First-principles data

At the optB88-vdW level, Zr$_6$MnSnPb (P$\bar{6}$) (remark: doubtful: it includes the strain energy of another functional's geometry) shows an excess enthalpy over a mechanical mixture of P$\bar{6}$2m Zr$_6$MnSn$_2$ and P$\bar{6}$2m Zr$_6$MnPb$_2$ of -0.245 meV atom⁻¹.